Computed values

[PET-OMAD-S (machine-learned potential)] delafossite CuGaO2: elastic constant C44 = 24.29 GPa, Poisson's ratio (Hill average) = 0.346, longitudinal speed of sound in a polycrystal = 6.133 km/s, transverse speed of sound in a polycrystal = 2.974 km/s, elastic Debye temperature = 448.6 K
[PET-OMat-S (machine-learned potential)] AuInSn [P6_3mc, hexagonal]: elastic constant C44 = 10.99 GPa, Poisson's ratio (Hill average) = 0.425, longitudinal speed of sound in a polycrystal = 2.465 km/s, transverse speed of sound in a polycrystal = 0.892 km/s, elastic Debye temperature = 102.5 K
[SevenNet-l3i5 (machine-learned potential)] ZrZnGe2 [P4/nmm]: elastic constant C44 = 30.66 GPa, Poisson's ratio (Hill average) = 0.352, longitudinal speed of sound in a polycrystal = 4.708 km/s, transverse speed of sound in a polycrystal = 2.249 km/s, elastic Debye temperature = 289.6 K
[PET-OMAD-S (machine-learned potential)] ordered Ge0.25Si0.75 [P-6m2, hexagonal]: elastic constant C44 = 40.10 GPa, Poisson's ratio (Hill average) = 0.258, Vickers hardness (empirical estimate) = 7.200 GPa, longitudinal speed of sound in a polycrystal = 6.794 km/s, transverse speed of sound in a polycrystal = 3.883 km/s, elastic Debye temperature = 468.6 K
[MACE-MPA-0 (machine-learned potential)] Y2RuMg [P4/mmm, tetragonal]: elastic constant C44 = 33.93 GPa, Poisson's ratio (Hill average) = 0.237, longitudinal speed of sound in a polycrystal = 3.811 km/s, transverse speed of sound in a polycrystal = 2.237 km/s, elastic Debye temperature = 255.6 K
[MACE-MPA-0 (machine-learned potential)] ordered MgS0.6Te0.4 [I-4m2, tetragonal]: elastic constant C44 = 22.07 GPa, Poisson's ratio (Hill average) = 0.352, longitudinal speed of sound in a polycrystal = 4.886 km/s, transverse speed of sound in a polycrystal = 2.336 km/s, elastic Debye temperature = 259.2 K
[PET-MAD-S 1.6 (machine-learned potential)] AgCaScF6 [P3]: elastic constant C44 = 51.42 GPa, Poisson's ratio (Hill average) = 0.326, longitudinal speed of sound in a polycrystal = 5.765 km/s, transverse speed of sound in a polycrystal = 2.926 km/s, elastic Debye temperature = 430.9 K
[PET-MAD-S 1.6 (machine-learned potential)] ordered In0.2Ga0.4Al0.4P [I-4m2, tetragonal]: elastic constant C44 = 57.65 GPa, Poisson's ratio (Hill average) = 0.257, Vickers hardness (empirical estimate) = 6.712 GPa, longitudinal speed of sound in a polycrystal = 6.150 km/s, transverse speed of sound in a polycrystal = 3.516 km/s, elastic Debye temperature = 419.0 K